DFT results

| Formula | Case | Method | Remark | Result |
|---|---|---|---|---|
| Si$_{44}$O$_{66}$ model of amorphous SiOₓ with x = 1.5 | reaction Si-O + HCl → Si-Cl + H-O of one molecule with one Si-O bond, min. found across such bonds | rev-vdW-DF2 on r2SCAN+rVV10 geometries | the same calculation in r2SCAN+rVV10 missed its lab check on reaction energies; the glass is a bond-switching model | product-state energy with the free molecule plus empty glass as the zero of energy (negative = more stable) -0.16 eV |
| the reaction Hf(CpH)(NH2)* → Hf(CpH)* + NH2* on Hf/N-terminated HfN(100) | - | r2SCAN+rVV10//rev-vdW-DF2 | this method puts whole depositions too far uphill | ΔE of reaction with adsorbates at infinite separation 1.09 eV |
| the reaction ScBr* + H* → Sc* + HBr* on Sc/Si-terminated ScSi(010) (axes c < a < b) | - | rev-vdW-DF2 | this method puts whole depositions too far uphill | ΔE of reaction with adsorbates at infinite separation 3.07 eV |
| the reaction chd* → cyclo[CH2CHCHCHCHCH]* + H* on Si/Ti-terminated C54-TiSi2(131) (axes a < b < c) | chd: 1,3-cyclohexadiene | RPBE//rev-vdW-DF2 | not checked against measurements | ΔE of reaction with adsorbates at infinite separation 0.32 eV |
| conversion of surface-bound cyclo[CCH(O)CH$_2$CH$_2$CCHCH$_2$CH$_2$] to cyclo[CCCH$_2$CH$_2$CCH(O)CH$_2$CH$_2$] by O adatoms, with OH* as co-product, on Ir(100) | - | r2SCAN+rVV10//rev-vdW-DF2 | not checked against measurements | ΔE of reaction with adsorbates at infinite separation -0.66 eV |
| process Mo(NH)I(a) → Mo(HI)N(a) on a β-Mo$_2$N(001) slab terminated by Mo/N | - | r2SCAN+rVV10//rev-vdW-DF2 | this method puts whole depositions too far uphill; the program warned about an electronic state | ΔE of reaction with adsorbates at infinite separation 2.34 eV |
| reaction Ru(acac)(CO)2* → Ru(CO)2* + acac* on Al/Ru-terminated RuAl(110) | acac: acetylacetonate | r2SCAN+rVV10//rev-vdW-DF2 | this method puts whole depositions too far uphill; the slab's lower magnetic state isn't used | ΔE of reaction with adsorbates at infinite separation -0.55 eV |
| Si$_{0.5}$Ge$_{0.5}$(100)-(2×1) with one Cl per dimer atom | etch step H(g) → H (on the site's own Ge), with the surface's Ge-Si and Ge-Cl parted, and Si-Cl formed (the first reaction of H• near the Ge-Si back bond of (*Si)GeCl3; once the site has reacted with 2 Cl2), one Ge at the site coordinated before the step to Cl at 2.17, 2.17 and 2.17 Å and Si at 2.52 Å, 1.22 nm² simulation cell | RPBE//r2SCAN+rVV10 | not checked against measurements; includes the strain of a crowded layer; one random arrangement of the alloy; the path was followed in a higher electronic state | reaction energy from the separated reactants to the product -1.70 eV |
| H-transfer step from adsorbed CH$_2$CHCH$_2$ to the Rh(100) surface, CH$_2$CHCH$_2$* → CH$_2$CHCH* + H* | - | optB88-vdW//rev-vdW-DF2 | not checked against measurements | ΔE of reaction with adsorbates at infinite separation -0.04 eV |
| the reaction CH3N(CH3)CH2CH2NCH2* → CH3N(CH3)CH2CH2N* + CH2* on Co/Si-terminated CoSi2(110) | - | rev-vdW-DF2 | not checked against measurements | ΔE of reaction with adsorbates at infinite separation -0.88 eV |
| the reaction CCHCH2CHCCH2CH2CO* → CCHCH2CHCCHCH2CO* + H* on Pt(111) | - | optB88-vdW//rev-vdW-DF2 | not checked against measurements | ΔE of reaction with adsorbates at infinite separation 0.14 eV |
| H-terminated Ge(110) (one H per surface Ge atom) | etch step (*Ge)(*GeH)2GeF + F2(g) → (*Ge)(*GeH)GeF2 + *GeHF (F2 breaking the Ge-Ge chain bond), computational cell spanning 1.36 nm² in the surface plane | HSE06-D3(BJ)//r2SCAN+rVV10 with a ωB97M-V cluster correction | not checked against measurements; the molecule's second half may instead land elsewhere or escape | reaction energy from separated reactants to product -5.73 eV |
| elementary step *AlH(N(CH$_3$)$_3$) → *AlH + *N(CH$_3$)$_3$ on the Al termination of Ni$_2$Al$_3$(10$\bar{1}$1) | - | RPBE//rev-vdW-DF2 | this method puts whole depositions too far uphill | ΔE of reaction with adsorbates at infinite separation 0.04 eV |
| the reaction Ni(CH2CHCH2)(Cp)* → Ni(CH2CHCH)(Cp)* + H* on Al-terminated NiAl(100) | - | RPBE//rev-vdW-DF2 | this method puts whole depositions too far uphill | ΔE of reaction with adsorbates at infinite separation -0.36 eV |
| scission of surface-bound Mo(CH$_2$CHCHCH$_2$)$_2$(CH$_2$CHCHCH) into surface-bound Mo(CH$_2$CHCHCH$_2$)$_2$ and CH$_2$CHCHCH on Mo(110) | - | rev-vdW-DF2 | this method puts whole depositions too far uphill | ΔE of reaction with adsorbates at infinite separation 0.20 eV |
| the reaction CHOH* → HCO* + H* on Si-terminated Mo5Si3(110) | - | optB88-vdW//rev-vdW-DF2 | not checked against measurements | ΔE of reaction with adsorbates at infinite separation -0.76 eV |